Computed values

| compound | system | theory | remark | result |
|---|---|---|---|---|
| a-Si3N4 with an areal density of 4.3 per nm² for NH2 and 4.3 per nm² for NH | methylsilane adsorbed, 1.16 nm² cell, gas at 10 Pa | transition-state theory on ωB97M-V//r2SCAN+rVV10 | not checked against measurements; one patch of a glass that a learned potential made; the slab has a lower form | log10(equilibrium coverage) of the molecularly adsorbed species at 250 °C, as a fraction of sites and with reactions neglected -7.8 |
| amorphous SiO2 with 4.1 OH per nm² | MoO2Cl2 adsorbed on a full inhibitor layer of 1,3-dimethylimidazol-2-ylidene (bound by IMe + H* → C5H9N2*; 0.7 per nm²), 1.45 nm² cell, gas at 10 Pa | transition-state theory on r2SCAN+rVV10 | not checked against measurements; one patch of a glass that a learned potential made; the slab has a lower form; with estimated vibrations | log10(equilibrium coverage) of the molecularly adsorbed species at 400 °C, as a fraction of sites and with reactions neglected -2.3 |
| amorphous Al2O3 with 7.2 OH per nm² | H2 adsorbed on a full inhibitor layer of HCOOH (bound by HCOOH + OH* → CHO2* + H2O; 4.5 per nm²), 1.11 nm² cell, gas at 10 Pa | transition-state theory on r2SCAN+rVV10 | this method missed its lab check on layers' densities and losses; one patch of a glass that a learned potential made; the slab has a lower form | log10(equilibrium coverage) of the molecularly adsorbed species at 250 °C, as a fraction of sites and with reactions neglected -7.9 |
| bare Ru(0001) surface | tricarbonyl(2,3-dimethylbutadiene)ruthenium adsorbed on a full inhibitor layer of aniline (bound by aniline → C6H6N* + ½ H2; 1.9 per nm²), less one molecule per cell,, 1.57 nm² cell, gas at 10 Pa | transition-state theory on optB88-vdW//r2SCAN+rVV10 | not checked against measurements; with estimated vibrations | log10(equilibrium coverage) of the molecularly adsorbed species at 250 °C, as a fraction of sites and with reactions neglected 0.0 |
| amorphous HfO2 with 6.7 OH per nm² | (tert-butyl)(dimethylamino)dimethylsilane adsorbed, 1.19 nm² cell, gas at 10 Pa | transition-state theory on optB88-vdW//r2SCAN+rVV10 | not checked against measurements; one patch of a glass that a learned potential made | log10(equilibrium coverage) of the molecularly adsorbed species at 250 °C, as a fraction of sites and with reactions neglected -3.9 |
| bare Mo(110) surface | triethylaluminium adsorbed on a full inhibitor layer of butanethiol (bound by BuSH → C4H9S* + ½ H2; 5.9 per nm²), 1.54 nm² cell, gas at 10 Pa | transition-state theory on r2SCAN+rVV10 | not checked against measurements; with estimated vibrations | log10(equilibrium coverage) of the molecularly adsorbed species at 250 °C, as a fraction of sites and with reactions neglected -8.9 |
| bare W(110) surface | H2 adsorbed on a full inhibitor layer of acetic acid (bound by AcOH → C2H3O2* + ½ H2; 7.4 per nm²), 1.48 nm² cell, gas at 10 Pa | transition-state theory on optB88-vdW//r2SCAN+rVV10 | r2SCAN+rVV10 missed its lab check on layers' densities and losses | log10(equilibrium coverage) of the molecularly adsorbed species at 250 °C, as a fraction of sites and with reactions neglected -7.2 |
| amorphous WO3 with 4.1 OH per nm² (a model of tungsten's native oxide) | H2O adsorbed on a full inhibitor layer of butanethiol (bound by BuSH + OH* → C4H9S* + H2O; 4.1 per nm²), 1.46 nm² cell, gas at 10 Pa | transition-state theory on rev-vdW-DF2//r2SCAN+rVV10 | r2SCAN+rVV10 missed its lab check on layers' densities and losses; one patch of a glass that a learned potential made | log10(equilibrium coverage) of the molecularly adsorbed species at 250 °C, as a fraction of sites and with reactions neglected -6.5 |
| bare Cu(111) surface | methoxo(methyl)bis(methylcyclopentadienyl)hafnium adsorbed on a full inhibitor layer of ethanol (bound by EtOH → C2H5O* + ½ H2; 4.7 per nm²), 1.48 nm² cell, gas at 10 Pa | transition-state theory on optB88-vdW//r2SCAN+rVV10 | not checked against measurements; with estimated vibrations | log10(equilibrium coverage) of the molecularly adsorbed species at 250 °C, as a fraction of sites and with reactions neglected -7.6 |
| hydroxylated monoclinic ZrO2(-111), with 4.5 bridging OH per nm² | MoO2Cl2 adsorbed on a full inhibitor layer of ethanol (bound by EtOH + OH* → C2H5O* + H2O; 4.5 per nm²), less one molecule per cell,, 1.33 nm² cell, gas at 10 Pa | transition-state theory on optB88-vdW//r2SCAN+rVV10 | not checked against measurements; with estimated vibrations | log10(equilibrium coverage) of the molecularly adsorbed species at 400 °C, as a fraction of sites and with reactions neglected -0.8 |
| bare TiN(100) | tricarbonyl(trimethylenemethane)ruthenium adsorbed on a full inhibitor layer of CF3COOH (bound by CF3COOH → C2O2F3* + ½ H2; 5.6 per nm²), less one molecule per cell,, 1.78 nm² cell, gas at 10 Pa | transition-state theory on r2SCAN+rVV10 | not checked against measurements; its electronic state is in doubt; with estimated vibrations | log10(equilibrium coverage) of the molecularly adsorbed species at 250 °C, as a fraction of sites and with reactions neglected -7.8 |
| amorphous TiO2 surface bearing 4.1 OH groups per nm² | bis(cyclopentadienyl)dihydridomolybdenum adsorbed, 1.46 nm² cell, gas at 10 Pa | transition-state theory on HSE06-D3(BJ)//r2SCAN+rVV10 | not checked against measurements; one patch of a glass that a learned potential made | log10(equilibrium coverage) of the molecularly adsorbed species at 250 °C, as a fraction of sites and with reactions neglected 0.0 |
| amorphous InGaZnO4 surface bearing 6.9 OH groups per nm² | HfCl4 adsorbed on a full inhibitor layer of (dimethylamino)trimethylsilane (bound by SiMe3(NMe2) + H* → SiC3H9* + C2H7N; 3.4 per nm²), less one molecule per cell,, 1.16 nm² cell, gas at 10 Pa | transition-state theory on optB88-vdW//r2SCAN+rVV10 | not checked against measurements; it binds more strongly between the inhibitors; one patch of a glass that a learned potential made; the slab has a lower form; with estimated vibrations | log10(equilibrium coverage) of the molecularly adsorbed species at 250 °C, as a fraction of sites and with reactions neglected -7.2 |